Computed values

According to r2SCAN, BaLaPt2 in P4/mmm has a Fermi-level DOS projected onto Ba 5d orbitals (per eV per Ba atom) of 0.53, a Fermi-level DOS projected onto La 5d orbitals (per eV per La atom) of 0.70, a Fermi-level DOS projected onto La 4f orbitals (per eV per La atom) of 0.059 and a Fermi-level DOS projected onto Pt 5d orbitals (per eV per Pt atom) of 0.13.
According to r2SCAN, Ca3Ag3Al in C2/m has a Fermi-level DOS projected onto Ca 3d orbitals (per eV per Ca atom) of 0.51, a Fermi-level DOS projected onto Ag 4d orbitals (per eV per Ag atom) of 0.045 and a Fermi-level DOS projected onto Al 3p orbitals (per eV per Al atom) of 1.02.
According to r2SCAN, Mg4Pt2Ag3 in C2/m has a Fermi-level DOS projected onto Pt 5d orbitals (per eV per Pt atom) of 0.20 and a Fermi-level DOS projected onto Ag 4d orbitals (per eV per Ag atom) of 0.037.
According to r2SCAN, PdPt2B2 in Cc has a Fermi-level DOS projected onto Pd 4d orbitals (per eV per Pd atom) of 0.098, a Fermi-level DOS projected onto Pt 5d orbitals (per eV per Pt atom) of 0.099 and a Fermi-level DOS projected onto B 2p orbitals (per eV per B atom) of 0.10.
According to r2SCAN, YScIr in C2/m has a Fermi-level DOS projected onto Y 4d orbitals (per eV per Y atom) of 1.19, a Fermi-level DOS projected onto Sc 3d orbitals (per eV per Sc atom) of 0.77 and a Fermi-level DOS projected onto Ir 5d orbitals (per eV per Ir atom) of 0.22.
According to r2SCAN, Ti6Ge2As in P-62m has a Fermi-level DOS projected onto Ti 3d orbitals (per eV per Ti atom) of 0.48, a Fermi-level DOS projected onto Ge 4s orbitals (per eV per Ge atom) of 0.002, a Fermi-level DOS projected onto Ge 4p orbitals (per eV per Ge atom) of 0.089, a Fermi-level DOS projected onto As 4s orbitals (per eV per As atom) of 0.006 and a Fermi-level DOS projected onto As 4p orbitals (per eV per As atom) of 0.022.
According to r2SCAN, Ba2MnNbS6 in Fm-3m has a Fermi-level DOS projected onto Ba 5d orbitals (per eV per Ba atom) of 0.026, a Fermi-level DOS projected onto Mn 3d orbitals (per eV per Mn atom) of 0.37, a Fermi-level DOS projected onto Nb 4d orbitals (per eV per Nb atom) of 0.10 and a Fermi-level DOS projected onto S 3p orbitals (per eV per S atom) of 0.38.
At the r2SCAN level, Ti8WBi2 in C2/m shows a Fermi-level DOS projected onto Ti 3d orbitals (per eV per Ti atom) of 0.59, a Fermi-level DOS projected onto W 5d orbitals (per eV per W atom) of 0.15, a Fermi-level DOS projected onto Bi 6s orbitals (per eV per Bi atom) of 0.008 and a Fermi-level DOS projected onto Bi 6p orbitals (per eV per Bi atom) of 0.058.